Q: What does r²SCAN give for an O atom (neighbours Zn at 1.93 Å (which has 4 O), Ga at 1.94 Å (3 O), In at 2.23 Å (5 O), In at 2.27 Å (6 O); 3.09 Å from the defect) at an O vacancy holding one H (charge 0; as H on metal; the missing O was bonded to 2 Ga and 1 Zn; nearest metals Ga at 1.8 Å, Ga at 2.0 Å, Zn at 2.3 Å, In at 3.4 Å and In at 3.9 Å) in low-density amorphous structure of InGaZnO₄ at 5.24 grams per cubic centimetre (remark: not checked against measurements; a learned potential made the glass; it may ionize in a larger cell; this form is never the stable one in HSE06)?
A: The isotropic ¹⁷O hyperfine coupling is -44.7 MHz, the principal ¹⁷O hyperfine value (smallest in size) is -38.3 MHz, the principal ¹⁷O hyperfine value (middle in size) is -38.4 MHz and the principal ¹⁷O hyperfine value (largest in size) is -57.5 MHz.